Computed values

r2SCAN+rVV10 run on RbTlAg2Cl6 (space group R3) finished: first-neighbor distance r(Tl–Cl) = 2.63 Å, first-neighbor distance r(Ag–Cl) = 2.68 Å, first-neighbor distance r(Rb–Cl) = 3.14 Å
r2SCAN+U run on cubic Li4CrF7 (space group F-43m) finished: formation energy = -3.12 eV atom⁻¹